{"compound": "ordered W0.5Mo0.5Al5", "space_group": "No. 149", "system": "neutral Al vacancy defect (site 1 of 5), calculated in a cell of 36 atoms", "method": "r2SCAN", "remark": "doubtful: the average over energy may be far from the value at the Fermi level itself, and can even change the other way", "density of states within about 0.4 eV of the Fermi level [states/eV per atom]": 0.296}
{"compound": "HfZrN", "space_group": "P3m1", "system": "F substituting for N, 1 in 9", "method": "optB88-vdW", "density of states within about 0.4 eV of the Fermi level [states/eV per atom]": 0.707}
{"compound": "Ta2NbWCo8", "space_group": "No. 156", "system": "neutral Ta vacancy defect (next to 12 Co, 3 Ta and 1 W), calculated in a cell of 36 atoms", "method": "r2SCAN", "density of states within about 0.4 eV of the Fermi level [states/eV per atom]": 1.072, "spin polarisation near the Fermi level [%]": -28.15, "net spin moment of the cell [μB]": 40.92, "largest spin moment on one atom [μB]": 1.796}
{"compound": "YSi2", "space_group": "P6/mmm", "system": "Ir substituting for Si, 1 in 24", "method": "PBEsol", "density of states within about 0.4 eV of the Fermi level [states/eV per atom]": 0.449}
{"compound": "CrRh7", "space_group": "No. 225", "method": "PBEsol", "density of states within about 0.4 eV of the Fermi level [states/eV per atom]": 1.146, "spin polarisation near the Fermi level [%]": 15.33, "largest spin moment on one atom [μB]": 2.172}
{"compound": "ZrTa2NbN4", "space_group": "No. 187", "system": "neutral N vacancy defect (next to 3 Nb and 3 Ta), calculated in a cell of 32 atoms", "method": "AM05", "density of states within about 0.4 eV of the Fermi level [states/eV per atom]": 0.357}
{"compound": "Hf2Ge", "space_group": "No. 140", "system": "Ca at the Hf position, 1 in every 16 substituted", "method": "MS0", "density of states within about 0.4 eV of the Fermi level [states/eV per atom]": 0.568}
{"compound": "Ca2RhIr3Sn4", "space_group": "No. 21", "system": "As at the Sn position (site 2 of 3), 1 in every 12 substituted", "method": "BEEF-vdW", "density of states within about 0.4 eV of the Fermi level [states/eV per atom]": 0.506}
{"compound": "LaZnAl", "space_group": "No. 12", "system": "neutral Zn on the Al site, calculated in a cell of 24 atoms", "method": "TM", "density of states within about 0.4 eV of the Fermi level [states/eV per atom]": 0.594}
{"compound": "NbV2Sn2S10", "space_group": "No. 164", "system": "Sb at the Sn position, 1 in every 6 substituted", "method": "r2SCAN+D3(BJ)", "density of states within about 0.4 eV of the Fermi level [states/eV per atom]": 0.444, "spin polarisation near the Fermi level [%]": 62.06, "net spin moment of the cell [μB]": 7.55, "largest spin moment on one atom [μB]": 1.309}
{"compound": "B2 TiRu", "space_group": "Pm-3m", "system": "La substituting for Ti, 25% La", "method": "r2SCAN-L", "density of states within about 0.4 eV of the Fermi level [states/eV per atom]": 0.533}
{"compound": "PdBiSe", "space_group": "No. 198", "system": "neutral Pd on the Se site, calculated in a cell of 24 atoms", "method": "optB88-vdW", "density of states within about 0.4 eV of the Fermi level [states/eV per atom]": 0.418}
{"compound": "ordered CaGa0.5Al0.5", "space_group": "No. 63", "system": "Si at the Al position, 1 in every 8 substituted", "method": "r2SCAN", "density of states within about 0.4 eV of the Fermi level [states/eV per atom]": 0.567}
{"compound": "Ca3Mg4La", "space_group": "No. 123", "system": "neutral Ca vacancy defect (site 1 of 2), calculated in a cell of 32 atoms", "method": "rev-vdW-DF2", "density of states within about 0.4 eV of the Fermi level [states/eV per atom]": 0.988}
{"compound": "Ta2Ti6Si5Ge3", "space_group": "Pm", "method": "r2SCAN+SOC", "density of states within about 0.4 eV of the Fermi level [states/eV per atom]": 0.540}
{"compound": "Sc4SnC2Se", "space_group": "No. 187", "method": "HSE06", "density of states within about 0.4 eV of the Fermi level [states/eV per atom]": 0.183}
{"compound": "WRuNi2", "space_group": "No. 123", "method": "PBEsol", "density of states within about 0.4 eV of the Fermi level [states/eV per atom]": 0.753, "shear modulus (Hill average) [GPa]": 138.3, "Young's modulus (Hill average) [GPa]": 358.6, "elastic constant C11 [GPa]": 431.5, "elastic constant C12 [GPa]": 264.2, "elastic constant C13 [GPa]": 210.4}
{"compound": "Ba3Sr2Sb3", "space_group": "No. 193", "system": "Y at the Sr position, 1 in every 12 substituted", "method": "r2SCAN+SOC", "density of states within about 0.4 eV of the Fermi level [states/eV per atom]": 0.448}
{"compound": "Ti2W7", "space_group": "No. 164", "method": "r2SCAN", "density of states within about 0.4 eV of the Fermi level [states/eV per atom]": 0.682}
{"compound": "Ca2Pd3AgSb4", "space_group": "P-4m2", "system": "neutral Sb vacancy (site 1 of 3), 30-atom cell", "method": "r2SCAN+SOC", "density of states within about 0.4 eV of the Fermi level [states/eV per atom]": 0.413}
{"compound": "MnCr2GeSe6", "space_group": "No. 146", "system": "neutral Cr self-interstitial, calculated in a cell of 30 atoms", "method": "r2SCAN+rVV10", "density of states within about 0.4 eV of the Fermi level [states/eV per atom]": 0.266, "spin polarisation near the Fermi level [%]": 54.29, "net spin moment of the cell [μB]": 33.76, "largest spin moment on one atom [μB]": 4.296}
{"compound": "InGa5N4As2", "space_group": "No. 8", "method": "mBEEF", "density of states within about 0.4 eV of the Fermi level [states/eV per atom]": 0.045}
{"compound": "Y3Sc3RhSi2", "space_group": "No. 189", "method": "HSE06", "density of states within about 0.4 eV of the Fermi level [states/eV per atom]": 0.805}
{"compound": "Ni2In3", "space_group": "P-3m1", "system": "Sb substituting for Ni, 1 in 12", "method": "HSE06", "density of states within about 0.4 eV of the Fermi level [states/eV per atom]": 0.212}